{"formula": "Gd3CuO6", "sg": "P-1", "case": "(1-10) surface", "xc": "r²SCAN+U", "ionization energy [eV]": 5.9}
{"formula": "VPt8", "sg": "I4/mmm", "xc": "r²SCAN, with faces that a learned potential relaxed and DFT didn't", "formation energy of a 5 nm nanoparticle from MLIP-relaxed slabs (no DFT relaxation) [eV/atom]": -0.002}
{"formula": "gadolinium bismuth oxide (Gd₃BiO₃)", "sg": "C2/m, no. 12", "case": "compare: mixture", "xc": "BEEF-vdW", "BEEF-vdW formation energy [eV/atom]": -2.765, "standard deviation σ_BEEF of the formation energy E_f [eV/atom]": 0.221, "spread in the energy relative to the mixture of competing phases [meV atom⁻¹]": 10, "fraction of the ensemble in which it is lower in energy than the mixture of competing phases [%]": 75}
{"formula": "palladium tin selenide (PdSnSe₂)", "sg": "C2/m, no. 12", "case": "(001) surface plane", "xc": "r²SCAN+rVV10", "WF [eV]": 4.3}
{"formula": "tantalum gallium boride (Ta₅GaB₂)", "sg": "I4/mcm, no. 140", "case": "(211) surface plane", "xc": "the study of adsorption in HSE06 (starting from r²SCAN's structures)", "adsorption energy E_ads of OH calculated with the HSE06 hybrid functional [eV]": -2.618}
{"formula": "intermetallic SmMgIn", "sg": "P6̄2m, no. 189", "case": "(112̄1) surface plane", "xc": "r2SCAN", "remark": "on the MgIn side of (11−21), next to In, Mg and Sm", "r2SCAN dissociative adsorption energy of H₂ (adjacent fragments) [eV]": -1.20}
{"formula": "AgIn2AsSe2", "sg": "Cc", "case": "(101) surface", "xc": "r2SCAN", "surface energy per unit area [J m-2]": 0.4}
{"formula": "BaSrAlTaO6", "sg": "F-43m", "xc": "DD-r²SCANH with spin-orbit coupling", "DD-r²SCANH direct–fundamental gap difference E_g,dir − E_g [eV]": 0.00}
{"formula": "YOs₂SiC", "sg": "Cmcm, no. 63", "case": "(001) surface plane", "xc": "r²SCAN+rVV10", "WF [eV]": 3.4}
{"formula": "magnesium titanium nitride (MgTi₄N₅)", "sg": "Immm, no. 71", "case": "(010) surface plane", "xc": "RPBE", "remark": "on (010), next to N and Ti", "DFT-RPBE energy of side-by-side N₂ dissociation products [eV]": 2.45}
{"formula": "chromium titanium niobium oxide (CrTiNbO₆)", "sg": "P4₂nm, no. 102", "xc": "r²SCAN+U", "largest atom-resolved magnetic moment [μB]": 2.41, "magnetisation μ_0M [T]": 0.00, "energy change from FM to the most stable non-FM ordering [meV per magnetic atom]": -4}
{"formula": "La7HoAg8O16", "sg": "P-1", "xc": "r²SCANh", "remark": "4f levels left out", "calculated band gap including spin-orbit coupling [eV]": 3.90}
{"formula": "calcium gadolinium oxide (Ca₂GdO₃)", "sg": "P3̄m1, no. 164", "case": "phosphorus in an interstitial position", "xc": "r2SCAN", "remark": "with one O atom pushed out of its site", "volume occupied by a single inserted P atom [Å³]": 40.1}
{"formula": "intermetallic Tb₃Au₃Ga₈", "sg": "Immm, no. 71", "case": "(123) surface plane", "xc": "r2SCAN", "WF [eV]": 4.2}
{"formula": "Sr₄As₂O", "sg": "I4/mmm, no. 139", "xc": "DD-r²SCANH with spin-orbit coupling", "DD-r²SCANH direct–fundamental gap difference E_g,dir − E_g [eV]": 0.06}
{"formula": "Nd₂GeO₅", "sg": "P2₁/c, no. 14", "xc": "r²SCAN (on a learned potential's structures, which DFT didn't relax again where its forces were small, with any size correction from that potential's own relaxations)", "migration energy E_m of Cu_i along the easiest route [eV]": 0.577}
{"formula": "columbite NiNb₂O₆", "xc": "r²SCAN+U", "remark": "the magnetic order is undecided", "largest atom-resolved magnetic moment [μB]": 1.70, "magnetisation μ_0M [T]": 0.23, "energy change from FM to the most stable non-FM ordering [meV per magnetic atom]": 0.0}
{"formula": "dysprosium iron nitride (Dy₂FeN₃)", "sg": "Immm, no. 71", "case": "carbon in an interstitial position", "xc": "r2SCAN", "remark": "4f moments left out", "volume occupied by a single inserted C atom [Å³]": 12.1, "change in total cell magnetisation on addition of one carbon atom [μB]": 0.21}
{"formula": "Ni2PdP", "sg": "Cmcm", "case": "(130) surface, no spin", "xc": "r2SCAN", "surface energy per unit area [J m-2]": 1.6}
{"formula": "Ti5CN4", "sg": "R-3m", "xc": "r2SCAN", "surface energy γ of the lowest-energy face in its most stable termination at the nitrogen-rich limit [J m-2]": 1.56, "N-rich-limit work function ϕ of the energetically favoured termination of the easiest-to-form face [eV]": 2.99}
{"formula": "pyrochlore Gd₂Mo₂O₇", "xc": "r²SCANh", "calculated smallest valence-to-conduction band separation at the same k-point [eV]": 0.88, "D_calc [g/cm3]": 7.43, "formation energy ΔE_cp relative to the most competing phases [meV atom⁻¹]": 14}
{"formula": "scandium hafnium silicide (Sc₃HfSi₈)", "sg": "Pmm2, no. 25", "case": "(001) surface plane", "xc": "LDA", "surface energy per unit area [J m-2]": 1.8}
{"formula": "intermetallic Nb₃Al", "sg": "Cmcm, no. 63", "case": "(221) surface plane", "xc": "r2SCAN", "surface energy per unit area [J m-2]": 2.3}
{"formula": "Mg₃SbN", "sg": "Pm3̄m, no. 221", "xc": "the study of doping limits (r²SCAN, against HSE06's band edges)", "upper limit of the Fermi level under n-type doping, measured down from the CBM [eV]": -0.42, "p-type Fermi-level pinning energy above the valence-band maximum [eV]": -0.32}